First-principles data

At the MVS level, a sheet of AgS₂ [Fmmm, no. 69] (2-layer stack) shows an ionization potential of 5.68 eV.
At the DFT-PBEsol level, the (1 1 0) surface plane of Ag₂GeTe₃ [Cmc2₁, no. 36] (slab thickness = 19.8 Å) shows an ionization potential of 4.82 eV.